Computed values

Crystal & Space group & Case & Method & Remark & Result \\
\hline
V2HfC2 & R-3m & - & HSE06 hybrid DFT & without LO-TO splitting & top optical phonon 653 cm-1 \\
Cd2Be2Se3S & Cm & - & DFT (PBEsol) & - & bulk modulus 66 GPa \\
NbTi2N3 & I4/mmm & - & r2SCAN meta-GGA & - & density of states within about 0.2 eV of the Fermi level 0.426 states/eV per atom; shear modulus (Hill average) 180.3 GPa; Young's modulus (Hill average) 451.6 GPa; elastic constant C11 535.6 GPa; elastic constant C12 235.4 GPa; elastic constant C13 138.8 GPa \\
IrRuCaAs2 & I-4m2 & - & DFT (PBEsol) & - & energy of formation -0.62 eV/atom \\
ordered WSi0.75Ge0.25 & C2/m & - & DFT (PBEsol) & doubtful: it relaxed to a cell whose proportions differ from the given one's by over 8% & elastic Debye temperature 360.3 K \\
Ir4P4Te3S & R3 & - & BLYP & - & computed smallest direct gap 1.183 eV \\
SrRbCsS2O8 & R3m & - & DFT-LDA & - & volume 14.5 Å³/atom \\
ZnGePAs & R3m & - & r²SCAN+SOC & - & volume 21.4 Å³/atom \\
Ca4N2HI & R-3m & - & MS-B86bl & - & volume 20.2 Å³/atom \\
Al8Si & I4/mmm & - & PET-MAD-S 1.6 (machine-learned potential) & - & bulk modulus 88 GPa \\
Ca2Sc2O5 & P4/mmm & - & BLYP & - & energy of formation -3.29 eV/atom \\
CdLi2SiSe2STe & Cm & ε_biax = +2.4% in the (001) plane & GLLB-SC & - & computed smallest direct gap 2.758 eV \\
PtRh2Cr & C2/m & - & r2SCAN meta-GGA & - & density of states within about 0.4 eV of the Fermi level 1.069 states/eV per atom; spin polarisation near the Fermi level 33.20 %; largest spin moment on one atom 2.834 μB \\
SnAlCuSe4 & I-4 & ε_biax = +1% in the (001) plane & r2SCAN meta-GGA & - & energy relative to the unstrained cell 0.804 meV/atom; mean in-plane stress, positive in tension 0.502 GPa \\
Ni6Ge2Si & P-6 & - & MACE-MPA-0 (machine-learned potential) & - & shear modulus (Hill average) 68.82 GPa; Young's modulus (Hill average) 183.4 GPa; elastic constant C11 289.5 GPa; elastic constant C12 153.6 GPa; elastic constant C13 148.0 GPa; elastic constant C33 199.5 GPa \\
HfSiGe2O8 & Cmmm & - & DFT (PBEsol) & - & mean electron mass 0.33 m_e \\
AgZn2CoMg2 & C2/m & - & DFT (PBEsol) & - & lowest optical phonon at the zone centre (negative if imaginary) 69.30 cm⁻¹ \\
Ga5N3As2 & R3m & -2% biaxial strain in the (10-10) plane & HSE06 hybrid DFT & - & energy relative to the unstrained cell 9.024 meV/atom; mean in-plane stress, positive in tension -4.716 GPa \\
TaHfTiSe6 & P3m1 & - & optB88-vdW & - & density of states within about 0.2 eV of the Fermi level 0.362 states/eV per atom \\
SnRhZrLi & F-43m & ε_biax = -0.75% in the (001) plane & SevenNet-l3i5 (machine-learned potential) & - & volume 17.0 Å³/atom \\
Al2GaSbAs2 & Imm2 & - & r2SCAN meta-GGA & - & volume 24.8 Å³/atom \\
Mg2NaCsP2 & P4mm & - & DFT (PBEsol) & - & elastic constant C13 13.11 GPa; elastic constant C33 26.97 GPa; elastic constant C44 6.23 GPa; Poisson's ratio (Hill average) 0.261; longitudinal speed of sound in a polycrystal 3.872 km/s; transverse speed of sound in a polycrystal 2.202 km/s \\
MnPtNi4 & Cmmm & +1.5% uniaxial strain along [100] & AM05 & - & computed band gap 0.00 eV \\
Ca2As3PN8 & P1 & - & r2SCAN meta-GGA & - & mean electronic relative permittivity 4.567; long-wavelength refractive index (mean over directions) 2.137 \\